Simulation summary

According to r2SCAN, Al2C3Hf2 (C2/m, #12) has a density of 8.432 g/cm³, a mean distance to the nearest neighbour of 2.078 Å, a lattice constant a of 10.81 Å, a lattice constant b of 3.235 Å, a lattice constant c of 5.288 Å and a β of the conventional cell of 107.8 °.

According to r2SCAN, Bi2LiNaTe4 (Imma, #74) (ordered Imma structure with 62% unlike-atom pairs) has a density of 6.434 g/cm³, a mean distance to the nearest neighbour of 3.115 Å, a lattice constant a of 8.851 Å, a lattice constant b of 12.64 Å and a lattice constant c of 8.840 Å.

According to PBEsol, Cr3Rh13 (Amm2) has a density of 11.77 g/cm³, a mean distance to the nearest neighbour of 2.582 Å, a lattice constant a of 7.468 Å, a lattice constant b of 7.481 Å, a lattice constant c of 7.542 Å and a mean distance from the Rh site to its 12 nearest neighbours of 2.655 Å.

At the r2SCAN level, BiPd2 (Cmc21, #36) shows a density of 12.27 g/cm³, a mean distance to the nearest neighbour of 2.755 Å, a lattice constant a of 3.513 Å, a lattice constant b of 18.21 Å, a lattice constant c of 7.141 Å and a mean distance from the Bi site to its first shell of neighbours of 2.821 Å.

According to PBEsol, Ta3C2 (Cmcm) has a density of 15.36 g/cm³, a mean distance to the nearest neighbour of 2.165 Å, a lattice constant a of 3.099 Å, a lattice constant b of 10.13 Å, a lattice constant c of 7.811 Å and a mean distance from the Ta site to its 4 nearest neighbours of 2.247 Å.

According to HSE06, Rb2MgCdF6 (Fm-3m) (+2% biaxial strain in the (001) plane) has a density of 4.422 g/cm³, a mean distance to the nearest neighbour of 2.242 Å, a shortest distance from Rb to its first shell of neighbours of 3.023 Å, a longest distance from Rb to its first shell of neighbours of 3.071 Å and a strain normal to the (001) plane of -1.238 %.

At the PBEsol level, Pb2Pt2SSe3 (P4mm, #99) shows a density of 10.16 g/cm³, a mean distance to the nearest neighbour of 2.526 Å, a lattice constant a of 3.754 Å, a lattice constant c of 12.45 Å and a mean distance from the Pt site to its 6 nearest neighbours of 2.580 Å.

According to PBEsol, Ta3Ag (Pm-3n) has a density of 15.55 g/cm³, a mean distance to the nearest neighbour of 2.666 Å, a lattice constant a of 5.179 Å and a mean distance from the Ag site to its 12 nearest neighbours of 2.895 Å.

According to r2SCAN, Ca2RuO4 (I4/mmm) has a density of 4.652 g/cm³, a mean distance to the nearest neighbour of 2.034 Å, a lattice constant a of 3.789 Å, a lattice constant c of 12.20 Å and a mean distance from the Ru site to its 6 nearest neighbours of 1.948 Å.

According to PBEsol, CdF6Mo (R-3, #148) has a density of 4.477 g/cm³, a mean distance to the nearest neighbour of 1.987 Å, a lattice constant a of 5.295 Å, a lattice constant c of 14.77 Å and a mean distance from the Cd site to its 6 nearest neighbours of 2.223 Å.

According to r2SCAN, Cu2In3Ti3 (P-62m, #189) has a density of 7.384 g/cm³, a mean distance to the nearest neighbour of 2.707 Å, a lattice constant a of 7.175 Å, a lattice constant c of 3.103 Å and a mean distance from the Cu site to its 11 nearest neighbours of 2.775 Å.

According to r2SCAN, BaGaNi2 (P63/mmc, #194) has a density of 6.467 g/cm³, a mean distance to the nearest neighbour of 2.573 Å, a lattice constant a of 4.185 Å, a lattice constant c of 10.98 Å and a mean distance from the Ba site to its 14 nearest neighbours of 3.483 Å.

At the r2SCAN level, As4CdGe2Sn (P1, #1) shows a density of 5.484 g/cm³, a mean distance to the nearest neighbour of 2.519 Å, a lattice constant a of 7.006 Å, a lattice constant b of 7.825 Å, a lattice constant c of 12.40 Å and a mean distance from the Sn site to its 4 nearest neighbours of 2.685 Å.

At the r2SCAN level, CSi4 (Imm2, #44) shows a density of 2.650 g/cm³, a mean distance to the nearest neighbour of 2.071 Å, a lattice constant a of 3.485 Å, a lattice constant b of 18.14 Å, a lattice constant c of 4.931 Å and a mean distance from the C site to its 4 nearest neighbours of 1.992 Å.

At the PBEsol level, CoGaRuTa (P4/nmm, #129) shows a density of 12.64 g/cm³ and a mean distance to the nearest neighbour of 2.575 Å.

At the r2SCAN level, Y2Se3 (R-3) shows a density of 4.625 g/cm³, a mean distance to the nearest neighbour of 2.831 Å, a lattice constant a of 7.142 Å, a lattice constant c of 20.23 Å and a mean distance from the Y site to its 6 nearest neighbours of 2.870 Å. In the lab, Y2Se3 (Fddd) shows a density of 5.13 g/cm³.

At the PBEsol level, Bi2CoCu4Pd5 (Cm, #8) shows a density of 11.64 g/cm³, a mean distance to the nearest neighbour of 2.629 Å, a lattice constant a of 14.18 Å, a lattice constant b of 3.832 Å, a lattice constant c of 7.825 Å and a β of the conventional cell of 122.0 °.

According to r2SCAN, PdSiTi (P63mc, #186) has a density of 6.644 g/cm³, a mean distance to the nearest neighbour of 2.513 Å, a lattice constant a of 4.119 Å, a lattice constant c of 6.205 Å and a shortest distance from Pd to another atom of 2.451 Å.

At the PBEsol level, CrCu3 (I4/mmm, #139) shows a density of 8.380 g/cm³, a mean distance to the nearest neighbour of 2.551 Å, a lattice constant a of 3.697 Å, a lattice constant c of 7.034 Å and a mean distance from the Cu site to its 12 nearest neighbours of 2.572 Å.

According to r2SCAN, Sb3Sc3TeY (Immm, #71) (ordered Immm structure with 42% unlike-atom pairs) has a density of 5.584 g/cm³, a mean distance to the nearest neighbour of 2.937 Å, a lattice constant a of 8.442 Å, a lattice constant b of 8.446 Å and a lattice constant c of 11.96 Å.

According to PBEsol, D03 Mn3Si (-0.5% isotropic strain within the (001) plane) (remark: doubtful) has a density of 7.464 g/cm³, a mean distance to the nearest neighbour of 2.407 Å, a shortest distance from Mn to its first shell of neighbours of 2.407 Å, a longest distance from Mn to its first shell of neighbours of 2.407 Å and a strain normal to the (001) plane of 0.568 %. In experiments on unstrained Mn3Si (cubic, Fm-3m), the density is 6.6 g/cm³ (theoretical density).

At the HSE06 level, H2SnSr3 (Cmcm, #63) shows a density of 3.911 g/cm³, a mean distance to the nearest neighbour of 2.600 Å, a lattice constant a of 9.548 Å, a lattice constant b of 12.34 Å, a lattice constant c of 5.529 Å and a mean distance from the Sn site to its 8 nearest neighbours of 3.591 Å.

According to PBEsol, NaLiNb2S4 (P-3m1) has a density of 4.354 g/cm³, a mean distance to the nearest neighbour of 2.525 Å, a lattice constant a of 3.352 Å, a lattice constant c of 13.48 Å and a mean distance from the S site to its 6 nearest neighbours of 2.570 Å.

At the PBEsol level, Bi2Eu3 (R-3c, #167) shows a density of 7.073 g/cm³, a mean distance to the nearest neighbour of 3.203 Å, a lattice constant a of 8.319 Å, a lattice constant c of 20.54 Å and a mean distance from the Eu site to its 4 nearest neighbours of 3.249 Å.